Calculated properties

crystal  symmetry  system  theory  remark  result
AlIr  Pm-3m  1/2[1-11](110) slip, under 2% compressive biaxial strain in the plane  PBEsol on r2SCAN geometries  not checked against measurements  generalised stacking fault energy at complete slip, with relaxation restricted to the normal direction 1198 mJ/m²
clean Cu(111) surface  -  reaction MoCl5 → MoCl5* (between the inhibitors) at a full inhibitor layer of butanethiol (bound by BuSH → C4H9S* + ½ H2; 6.1 per nm²), less one molecule per cell,, 1.48 nm² cell  r2SCAN+rVV10  not checked against measurements; the adsorbed precursor is ionized, so this holds only at about one per cell; the top may be a constrained point on the way into the layer  activation barrier relative to the adsorbed state 0.24 eV
Mo(110) with 3.6 Cl per nm² on its terrace  -  etch step *MoCl3 + *Cl → MoCl4(g) (the Mo is an adatom, and takes Cl from the terrace), 1.12 nm² cell  RPBE//r2SCAN+rVV10  not checked against measurements; a structure isn't fully relaxed; its electronic state is in doubt  reverse reaction barrier with the products still adsorbed 0.45 eV
Pt  Fm-3m  interstitial H, another low site, H next to 3 Pt, 1.71 Å from the nearest ideal Pt site  r2SCAN  run without spin, though r2SCAN would give the crystal moments; rough, from a coarse k-mesh  relaxation volume ΔV_rel 3.9 Å^3